Computed values

pristine wurtzite ZnO(10$\bar{1}$0), C atom (bonded to 2 H, O and C) of intact adsorbed EtOH, adsorbate coverage of 0.75 per nm² by r2SCAN on r2SCAN+rVV10 geometries => Q$_{Bader}$ of C (ground state) 0.51 e, Bader charge on C in the core-hole state, including the charge of the hole -0.58 e, increase in the adsorbate's Bader electron population with the core hole (an overestimate of the charge transfer) 0.16
pristine Rh(111), C atom (bonded to 3 H and N; one of 3 alike) of intact adsorbed AlH3(NMe3), adsorbate coverage of 1.01 per nm² by r2SCAN on r2SCAN+rVV10 geometries (remark: partly dissociated, with a bond stretched by over 18%; the hole is probably overscreened in this small cell; a charge-transfer final state, so the main line may lie higher) => Bader charge on C in the core-hole state, including the charge of the hole -0.83 e, increase in the adsorbate's Bader electron population with the core hole (an overestimate of the charge transfer) 0.58
hydroxylated monoclinic HfO2(-111), with 2.3 terminal OH and 2.3 bridging OH per nm², C atom (bonded to 2 H, N and C; one of 4 alike) of intact adsorbed SiH2(NEt2)2, coverage 0.57 per nm² by r2SCAN on r2SCAN+rVV10 geometries => Q$_{Bader}$ of C (ground state) 0.35 e, Bader charge on C in the core-hole state, including the charge of the hole -0.78 e, increase in the adsorbate's Bader electron population with the core hole (an overestimate of the charge transfer) 0.15, initial-state C 1s CLS range over like atoms (max − min) 0.57 eV
hydroxyl-terminated hexagonal La$_2$O$_3$(0001) with a surface OH density of 10.0 nm⁻², C atom (in C2H5Zn; bonded to 2 H, C and Zn) of the adsorbed product of the step O-H* + ZnEt2 → O-ZnEt* + C2H6, adsorbate coverage of 0.83 per nm² by r2SCAN on r2SCAN+rVV10 geometries (remark: one of several forms of this termination; the surface is metastable, as it has a lower form; the product may have lower forms) => Q$_{Bader}$ of C (ground state) -0.30 e
4H-SiC, F at the C position complexed with Ga at the Si position, 4H, q = 0, Si site with 4 C at 1.89–1.90 Å and C site with 4 Si at 1.89 Å by r²SCAN => mean Bader charge per atom for 2 C atoms lying 3.2 Å from the defect center -2.70 e, mean Bader charge per atom for 2 Si atoms lying 3.6 Å from the defect center 2.77 e, mean Bader charge per atom for 2 Si atoms lying 3.8 Å from the defect center 2.78 e, QTAIM charge of a single C atom 3.9 Å away from the defect centre -2.78 e, QTAIM charge of a single C atom 5.2 Å away from the defect centre -2.77 e, QTAIM charge of a single Si atom 5.4 Å away from the defect centre 2.76 e
Si$_{0.5}$Ge$_{0.5}$(100)-(2×1) slab whose dimer atoms each carry one Cl, C atom (bonded to 3 H and N; C-N 1.49 Å; one of 2 alike) of intact adsorbed Hf(NMe2)4, adsorbate coverage of 0.82 per nm² by r2SCAN on r2SCAN+rVV10 geometries (remark: one random arrangement of the alloy; at best metastable, as a reacted form is lower) => Q$_{Bader}$ of C (ground state) 0.29 e, Bader charge on C in the core-hole state, including the charge of the hole -0.82 e, increase in the adsorbate's Bader electron population with the core hole (an overestimate of the charge transfer) 0.17, initial-state C 1s CLS range over like atoms (max − min) 0.18 eV
adsorbate-free β-Si$_3$N$_4$(0001), C atom (bonded to 3 H and C; 3.5 Å above the adsorbate-free surface's top heavy atom; one of 3 alike) of intact adsorbed SiH2(NEt2)2, adsorbate coverage of 0.67 per nm² by r2SCAN on r2SCAN+rVV10 geometries (remark: the surface is metastable, as it has a lower form; partly dissociated, with a bond stretched by over 18%; at best metastable, as a reacted form is lower) => Q$_{Bader}$ of C (ground state) 0.04 e, Bader charge on C in the core-hole state, including the charge of the hole -1.10 e, increase in the adsorbate's Bader electron population with the core hole (an overestimate of the charge transfer) 0.14, initial-state C 1s CLS range over like atoms (max − min) 0.06 eV
Os (P6$_3$/mmc), diffusion of interstitial C, at the highest-energy saddle point for 3D diffusion, C coordinated by 3 Os by r²SCAN => Bader charge on C -0.72 e, V$_{Bader}$(C) 6.8 Å^3
amorphous Si$_2$N$_2$O terminated with 1.7 NH$_2$, 3.4 OH and 3.4 NH per nm², C atom (in CO; bonded to O, and to N and Si of the surface) of reacted CO (turned into CH2NO (with NH2 from the slab, on Si)), adsorbate coverage of 0.85 per nm² by r2SCAN on r2SCAN+rVV10 geometries (remark: one small patch, and a learned potential made the glass; the surface is metastable, as it has a lower form; other products may be lower) => Q$_{Bader}$ of C (ground state) 0.87 e
Si(100)-(2×1), with one OH and one H on each dimer, and every OH on the same side of the row, C atom (in a molecule with no bond to the surface; bonded to 3 H and C) of intact adsorbed HexSH, coverage 0.85 per nm² by r2SCAN on r2SCAN+rVV10 geometries (remark: the surface is metastable, as it has a lower form) => Q$_{Bader}$ of C (ground state) 0.07 e, Bader charge on C in the core-hole state, including the charge of the hole -1.09 e, increase in the adsorbate's Bader electron population with the core hole (an overestimate of the charge transfer) 0.05
(111)-oriented TiN with one NH on every N site of the next growth layer, C atom (in C6H18N3Ti; bonded to 2 H, N and C; one of 2 alike) of the adsorbed product of the step N-Ti(NEtMe)3* + NH3 → N-Ti(NH2)(NEtMe)2* + HNEtMe (earlier: Ti(NEtMe)4 binds at N-H and loses NEtMe as HNEtMe), adsorbate coverage of 1.08 per nm² by r2SCAN on r2SCAN+rVV10 geometries (remark: an idealized termination; the product may have lower forms; the hole is probably overscreened in this small cell) => Bader charge on C in the core-hole state, including the charge of the hole -0.72 e, increase in the adsorbate's Bader electron population with the core hole (an overestimate of the charge transfer) 0.52
Al1 N2 Ti1 (I4$_1$/amd), C interstitial, another low-energy site, C kicks out an N and takes its site, C next to 3 Al and 3 Ti, host N displaced off lattice sites, 0.04 Å from the nearest ideal N site by r²SCAN => Bader charge on C -2.43 e, V$_{Bader}$(C) 13.6 Å^3
pristine Cu(111), C atom (bonded to 3 H and N; one of 6 alike) of intact adsorbed SiMe(NMe2)3, adsorbate coverage of 1.14 per nm² by r2SCAN on r2SCAN+rVV10 geometries (remark: the hole is probably overscreened in this small cell) => Bader charge on C in the core-hole state, including the charge of the hole -0.82 e, increase in the adsorbate's Bader electron population with the core hole (an overestimate of the charge transfer) 0.43
hydroxylated rutile SnO$_2$(110), 4.7 OH_t and 4.7 OH_b per nm², C atom (in CHO2; bonded to H and 2 O) of the adsorbed product of the step OH* + HCOOH → O2CH* + H2O, adsorbate coverage of 0.78 per nm² by r2SCAN on r2SCAN+rVV10 geometries (remark: the product may have lower forms) => Q$_{Bader}$ of C (ground state) 1.69 e
pristine Co(0001), C atom (bonded to H, 2 C and Hf; one of 10 alike) of intact adsorbed HfCp2Cl2, adsorbate coverage of 1.19 per nm² by r2SCAN on r2SCAN+rVV10 geometries => Q$_{Bader}$ of C (ground state) -0.16 e, initial-state C 1s CLS range over like atoms (max − min) 0.37 eV
hydrogen-free diamond(100) (2×1) symmetric-dimer surface, surface C atom (bonded to H and 3 C; 0.1 Å above the adsorbate-free surface's top heavy atom) beside reacted EtOH (split into C2H5O (on C) and H (on C)), adsorbate coverage of 0.99 per nm² by r2SCAN on r2SCAN+rVV10 geometries (remark: other products may be lower) => Q$_{Bader}$ of C (ground state) 0.03 e, Bader charge on C in the core-hole state, including the charge of the hole -0.98 e